* gaseous W(N2), name: (dinitrogen)tungsten: CCSD(T)//ωB97X-D3(BJ) (remark: not checked against measurements; a ground state's spin is unsure) adiabatic electron affinity 1.05 eV, anion vertical detachment energy 1.11 eV
* amorphous SiCN:H dielectric whose H atomic fraction is 21% (represented by Si46N32C26H28), one CO2 molecule, at one cell's lowest site, centred 2.24 Å from the nearest atom of the undisturbed glass, closest contact O to H 2.27 Å, at rest: r2SCAN+rVV10 (remark: the glass is a bond-switching model; bonds of the glass change; for the intact gas, which may also react with the glass; counted from a lower form of the glass) harmonic wavenumber of the guest with the glass held still (7th highest mode) 90 cm-1, harmonic wavenumber of the guest with the glass held still (8th highest mode) 80 cm-1, harmonic wavenumber of the guest with the glass held still (9th highest mode) 60 cm-1
* monoclinic HfO2 (P21/c), interstitial H atom next to an interstitial F atom, net spin 1 μB at charge +1 and 0 μB at charge 0: DD-r2SCAN (remark: such barriers missed their lab check, and real ones can be far lower) classical capture barrier from the configuration-coordinate curves (electron capture at charge +1) 1.80 eV
* a Si dangling bond (backed by one Ge, one O and one Si) with added OH near the interface of HfO2/SiO2 on Si0.75Ge0.25(001) strained to Si, 0.6 Å into the Si0.75Ge0.25 from interface 1, the upper (001) face of Si0.75Ge0.25 against SiO2: HISS (remark: one site in one model; the site was built around H, so may be tight; a lower structure may be missing; not checked against measurements) passivation reaction energy (negative if exothermic) exchanging atoms with O2 molecules and H2 molecules (Fermi level at mid-gap of Si0.75Ge0.25) -4.70 eV, passivation reaction energy (negative if exothermic) from H2O, releasing 1/2 H2 (Fermi level at mid-gap of Si0.75Ge0.25) -1.94 eV